HSE06 on r²SCAN geometries predicts that an O atom (bonded to 1 In and 2 Ga; 3.95 Å from the defect) at an O vacancy holding two H (charge +2; as one H on metal and a hydroxyl; the missing O was bonded to 1 In and 2 Ga; nearest metals Ga at 1.8 Å, Ga at 1.9 Å, In at 2.4 Å, Ga at 3.4 Å and In at 3.8 Å) in amorphous In-Ga oxide (In:Ga = 1:1) (remark: such values missed their lab check; a learned potential made the glass) has a quadrupole coupling C_Q of ¹⁷O of 6.37 MHz.

r²SCAN+rVV10 predicts that the band of the rock of CH3 bonded to C (mixed with the rock of CH3 bonded to N; the highest in wavenumber of 3 such; 4 modes per cell) at the reacting site after the step O-H* + Hf(NEtMe)4 → O-Hf(NEtMe)3* + HNEtMe on OH/H-terminated Ge(100)-(2×1) (one of each per dimer, all OH on the same side of the dimer row) (computational cell 1.3 nm² in area) (remark: not checked against measurements; this method's intensities are noisy on Si and Ge, and weak ones by twofold or more; the product may have lower forms) has an infrared intensity (per cell, field normal to the surface) of 13 km/mol.

HISS gives Y on Si's site in beta-Si3N4 in P63/m (net spin 1 μB at charge 0 and 0 μB at charge -1) (remark: such values missed their lab check) a vertical emission energy if radiative (electron capture at charge 0) of 4.58 eV, a vertical photoionization energy (electron release from charge -1) of 6.43 eV, a vertical emission energy if radiative (hole capture at charge -1) of 0.20 eV and a vertical photoionization energy (hole release from charge 0) of 2.04 eV.

TASK on r²SCAN geometries gives zinc-blende SiC (3C, F-43m) with 6.25% Bi substitution on the Si sublattice (3.0×10²¹ dopants/cm³) (neutral dopants arranged periodically, fixed undoped r2SCAN cell, without spin-orbit interaction) (remark: not checked against measurements) a Fermi level above the conduction band edge of 0.970 eV.

transition-state theory on r²SCAN+rVV10 (no better than guessing on published processes) gives the initial uptake of bis(ethylcyclopentadienyl)ruthenium with no inhibitor on bare Ru(0001) versus bare amorphous Al2O3 (precursor partial pressure 10 Pa) (remark: this method missed its lab check on sticking probabilities; first steps on ideal surfaces, not a film's selectivity; one patch of a glass that a learned potential made; the limits are for a further step that takes 1 s or no time; this approach missed its lab check on selectivity; uptake on Ru(0001) may be too high; uptake on bare Al2O3 may be too high) a lower limit of log10 of the uptake rate on Ru(0001) over that on bare Al2O3 (150 °C) of 0.0, a lower limit of log10 of the uptake rate on Ru(0001) over that on bare Al2O3 (250 °C) of 0.0, a lower limit of log10 of the uptake rate on Ru(0001) over that on bare Al2O3 (350 °C) of 10.3, a upper limit of log10 of the uptake rate on Ru(0001) over that on bare Al2O3 (150 °C) of 20.2, a upper limit of log10 of the uptake rate on Ru(0001) over that on bare Al2O3 (250 °C) of 19.8 and a upper limit of log10 of the uptake rate on Ru(0001) over that on bare Al2O3 (350 °C) of 19.4.

B2GP-PLYP-D3(BJ)//ωB97X-D3(BJ) gives the gas-phase dissociative electron attachment e⁻ + HfCp(OH)3 → Hf(OH)3⁻ + Cp (remark: not checked against measurements) a thermochemical threshold energy at 0 K of 3.79 eV.

ωB97M-V/SMD//B3LYP-D4 with 12 explicit outer waters gives [Cu(C₂H₈N₂)(H₂O)₃]²⁺(aq) (square pyramidal, doublet, ligand bound by 2 amine N; ligand, in any protonation state: ethylenediamine) a total intrinsic atomic orbital charge on the outer waters of 0.42 e.

HSE06 ΔSCF on r²SCAN geometries predicts that a Zn atom (with a share of the trapped electrons; neighbours O at 1.91, 2.02 and 2.07 Å; nearest metal Zn at 2.58 Å; 1.79 Å from the defect) at an O vacancy (charge 0; the missing O was bonded to 1 In and 3 Zn; nearest metals Zn at 1.7 Å, Zn at 1.8 Å, Zn at 2.1 Å, In at 2.2 Å and Zn at 2.9 Å) in amorphous In-Zn mixed oxide with a molar In-to-Zn ratio of 1:5 (remark: not checked against measurements; a learned potential made the glass; it may ionize in a larger cell) has a core-level Zn 2p binding-energy shift (relative to its element's mean in the defect-free film) of -0.43 eV.

r²SCAN+rVV10//PBE0-D3(BJ) gives the gas-phase reaction CoO → Co + O (remark: not checked against measurements) a reaction enthalpy at 298 K of 438.3 kJ/mol.

rev-vdW-DF2 predicts that Al(N(CH₃)₂)2I/Al₃Sc(111) (Al/Sc termination) (remark: this method missed its lab check on binding energies; some starts fell apart, so it may be short-lived) has a harmonic free energy of adsorption at 10 Pa (200 °C) of -0.62 eV, a harmonic free energy of adsorption at 10 Pa (300 °C) of -0.29 eV and a harmonic free energy of adsorption at 10 Pa (400 °C) of 0.02 eV.

LAK on r²SCAN geometries gives a Ga atom (bonded to 4 O; 2.39 Å from the defect) at an O vacancy (charge +2; the missing O was bonded to 3 Ga; nearest metals Ga at 2.4 Å, Ga at 2.5 Å, Ga at 2.6 Å, Ga at 2.8 Å and Zn at 3.0 Å) in amorphous Ga-Zn mixed oxide with a molar Ga-to-Zn ratio of 2:1 (remark: such values missed their lab check; a learned potential made the glass; includes a lasting rearrangement of the glass) a quadrupole coupling C_Q of ⁷¹Ga of -18.3 MHz.

r²SCAN+rVV10//rev-vdW-DF2 gives adsorbed AlH on Al-terminated θ-CuAl₂(001) (remark: the same calculation in rev-vdW-DF2 missed its lab check) a formation energy (against Al(s) and H2(g)) of 0.01 eV.